Computed values

Formula; Space group; System; Theory; Remark; Result
trigonal Ge3C (11-20) surface; P3m1; thickness t = 7.2 Å; DFT (PBE); -; electron affinity χ 4.30 eV
In3NPAs; Cm; -; DFT (PBE); -; lowest zone-center optical phonon frequency (negative if imaginary) 57.02 cm^-1
monoclinic BiSb3Se3Te3 (010) surface; Cm; thickness t = 8.3 Å; DFT (PBE); -; γ_surf 0.21 J/m²
rhombohedral ordered Cs0.5K0.5GeI3; R3m; -; WC; -; atomic volume 39.6 Å3/atom
cristobalite-type AlPO4 (100) surface; I-4; thickness t = 5.1 Å; DFT (PBE); -; γ_surf 0.51 J/m²
trigonal ordered Mg0.5Zn0.5S0.5Se0.5 (11-20) surface; P3m1; thickness t = 4.1 Å; PBEsol+D3(BJ); -; electron affinity χ 3.22 eV
C15 HfW2; Fd-3m; -; DFT (PBEsol); -; density of states N(E) averaged over approximately E_F ± 0.4 eV 0.447 states/eV per atom
As2Sb2SeTe2S3; -; sheet; DFT (PBEsol); doubtful; E_vac − E_VBM 5.28 eV